We ran DFT (r2SCAN) on trigonal RbKRuF<sub>6</sub> (P312) and found that its electron density of states mass is 24 m_e, its effective density of conduction states at 300 K is 2.9e+21 per cm³, its distance to the next conduction band of its spin is 0.00 eV, its distance to the conduction bottom of the other spin is 1.84 eV, its hole density of states mass is 14 m_e and its effective density of valence states at 300 K is 1.4e+21 per cm³. When scheelite-type sodium perrhenate is calculated with DFT (r2SCAN), the electron density of states mass is 3.3 m_e, the effective density of conduction states at 300 K is 1.5e+20 per cm³, the distance to the next conduction band is 0.24 eV, the hole mass is 4.5 m_e, the hole density of states mass is 7.6 m_e and the effective density of valence states at 300 K is 5.3e+20 per cm³. When tetragonal PH<sub>4</sub>Cl (P4/nmm) is calculated with r2SCAN+rVV10, the electron density of states mass is 0.79 m_e, the effective density of conduction states at 300 K is 1.7e+19 per cm³, the distance to the next conduction band is 0.00 eV, the hole mass is 2.1 m_e, the hole density of states mass is 8.8 m_e and the effective density of valence states at 300 K is 6.6e+20 per cm³. We ran DFT (r2SCAN) on orthorhombic Na<sub>2</sub>V<sub>3</sub>SeS<sub>6</sub> (Amm2) and found that its electron density of states mass is 0.94 m_e, its effective density of conduction states at 300 K is 2.3e+19 per cm³, its distance to the next conduction band of its spin is 0.17 eV, its hole mass is 3.4 m_e, its hole density of states mass is 5.1 m_e and its effective density of valence states at 300 K is 2.9e+20 per cm³.